First-principles data

gaseous SiMe3(nPr)⁺, doublet, cation of: trimethyl(propyl)silane by ωB97X-D3(BJ) -> shortest Si-C distance (center to ligand) 1.841 Å, longest Si-C distance (center to ligand) 2.214 Å, smallest C-Si-C angle 99 degrees, largest C-Si-C angle 117 degrees
gaseous SiMe2(CF3), name: dimethyl(trifluoromethyl)silicon by ωB97X-D3(BJ) -> shortest Si-C distance (center to ligand) 1.868 Å, longest Si-C distance (center to ligand) 1.941 Å, smallest C-Si-C angle 106 degrees, largest C-Si-C angle 114 degrees
gaseous SiMe2(iBu)⁻, singlet, anion of: isobutyldimethylsilicon by ωB97X-D3(BJ) -> shortest Si-C distance (center to ligand) 1.950 Å, longest Si-C distance (center to ligand) 1.957 Å, smallest C-Si-C angle 97 degrees, largest C-Si-C angle 98 degrees
gaseous SiMe2(tBu), name: (tert-butyl)dimethylsilicon by ωB97X-D3(BJ) -> shortest Si-C distance (center to ligand) 1.883 Å, longest Si-C distance (center to ligand) 1.910 Å, smallest C-Si-C angle 109 degrees, largest C-Si-C angle 111 degrees
gaseous SiMe2(nPr)⁺, singlet, cation of: dimethyl(propyl)silicon by ωB97X-D3(BJ) -> shortest Si-C distance (center to ligand) 1.828 Å, longest Si-C distance (center to ligand) 1.840 Å, smallest C-Si-C angle 119 degrees, largest C-Si-C angle 122 degrees
hexagonal SiC (#186), 4H, uniaxial tensile stress along [10-10] by DFT-r2SCAN -> shortest Si-C distance (among the unstrained crystal's neighbours, at the highest stress) 1.87 Å, longest Si-C distance (among the unstrained crystal's neighbours, at the highest stress) 2.22 Å
gaseous SiCpMe, name: (cyclopentadienyl)(methyl)silicon by ωB97X-D3(BJ) -> shortest Si-C distance (center to ligand) 1.917 Å, longest Si-C distance (center to ligand) 2.983 Å, C-Si-Cp angle 124 degrees
gaseous Si(CF3)4⁻, doublet, anion of: tetrakis(trifluoromethyl)silane by ωB97X-D3(BJ) -> shortest Si-C distance (center to ligand) 1.969 Å, longest Si-C distance (center to ligand) 2.042 Å, smallest C-Si-C angle 94 degrees, largest C-Si-C angle 163 degrees
gaseous SiCpMe3 by PBE0-D3(BJ) -> shortest Si-C distance (centre to ligand) 1.874 Å, longest Si-C distance (centre to ligand) 3.583 Å, intrinsic atomic orbital charge on the central Si 1.20 e, Bader charge on the central Si 2.82 e
gaseous Si(allyl)Me3, name: (allyl)trimethylsilane by ωB97X-D3(BJ) -> shortest Si-C distance (center to ligand) 1.873 Å, longest Si-C distance (center to ligand) 3.712 Å, C-Si-C angle 110 degrees, smallest C-Si-allyl angle 90 degrees, largest C-Si-allyl angle 135 degrees
gaseous SiMe2(CF3)⁺, singlet, cation of: dimethyl(trifluoromethyl)silicon by ωB97X-D3(BJ) -> shortest Si-C distance (center to ligand) 1.811 Å, longest Si-C distance (center to ligand) 1.929 Å, smallest C-Si-C angle 115 degrees, largest C-Si-C angle 129 degrees
gaseous Si(allyl)H3, name: (allyl)silane by ωB97X-D3(BJ) -> shortest Si-C distance (center to ligand) 1.884 Å, longest Si-C distance (center to ligand) 3.724 Å, Si-H distance (center to ligand) 1.486 Å, H-Si-H angle 109 degrees, smallest H-Si-allyl angle 91 degrees, largest H-Si-allyl angle 136 degrees
gaseous SiMe3(OEt)⁺, doublet, cation of: ethoxytrimethylsilane by ωB97X-D3(BJ) -> shortest Si-C distance (center to ligand) 1.839 Å, longest Si-C distance (center to ligand) 2.167 Å, Si-O distance 1.602 Å, smallest C-Si-C angle 101 degrees, largest C-Si-C angle 121 degrees, smallest C-Si-O angle 96 degrees